1. double perovskite strontium aluminum tantalate: r²SCAN principal component of the electric field gradient at the strontium site 0.00 ×10²¹ V/m², principal component of the electric field gradient at the aluminum site 0.00 ×10²¹ V/m², principal component of the electric field gradient at the tantalum site 0.00 ×10²¹ V/m², principal component of the electric field gradient at the oxygen site 2.11 ×10²¹ V/m², EFG asymmetry (O) 0.00, O quadrupolar coupling magnitude 1.31 MHz
2. C17H13NO3 [P-1]: r2SCAN+rVV10 principal component of the electric field gradient at the nitrogen site -7.25 ×10²¹ V/m², EFG asymmetry (N) 0.08, N quadrupolar coupling magnitude 3.58 MHz, position of the highest-frequency peak in the nitrogen NQR spectrum 2.76 MHz
3. Ba3MgO9Rh2 [P63/mmc]: r²SCAN principal component of the electric field gradient at the magnesium site 0.28 ×10²¹ V/m², EFG asymmetry (Mg) 0.12, Mg quadrupolar coupling magnitude 1.33 MHz, position of the highest-frequency peak in the magnesium NQR spectrum 0.398 MHz, principal component of the electric field gradient at the rhodium site -5.82 ×10²¹ V/m², EFG asymmetry (Rh) 0.83
4. PdAgAuAl [P4mm]: r²SCAN principal component of the electric field gradient at the aluminum site 0.12 ×10²¹ V/m², EFG asymmetry (Al) 0.00, Al quadrupolar coupling magnitude 0.417 MHz, position of the highest-frequency peak in the aluminum NQR spectrum 0.125 MHz
5. Ba4F2O3 [C2/m]: r²SCAN principal component of the electric field gradient at the fluorine site -0.40 ×10²¹ V/m², EFG asymmetry (F) 0.83
6. Cs2I6K3Rb [C2/m]: r2SCAN+rVV10 principal component of the electric field gradient at the cesium site -2.49 ×10²¹ V/m², EFG asymmetry (Cs) 0.27, Cs quadrupolar coupling magnitude 0.206 MHz, position of the highest-frequency peak in the cesium NQR spectrum 0.044 MHz, principal component of the electric field gradient at the rubidium site -1.11 ×10²¹ V/m², EFG asymmetry (Rb) 0.48
7. I4LiO12Pd [P-1]: r2SCAN+rVV10 principal component of the electric field gradient at the lithium site 0.067 ×10²¹ V/m², EFG asymmetry (Li) 0.48, Li quadrupolar coupling magnitude 0.065 MHz, position of the highest-frequency peak in the lithium NQR spectrum 0.034 MHz
8. Co3La2Si [R-3m]: r²SCAN principal component of the electric field gradient at the lanthanum site 13.8 ×10²¹ V/m², EFG asymmetry (La) 0.05, La quadrupolar coupling magnitude 68.6 MHz, position of the highest-frequency peak in the lanthanum NQR spectrum 14.7 MHz, principal component of the electric field gradient at the cobalt site 3.91 ×10²¹ V/m², EFG asymmetry (Co) 0.54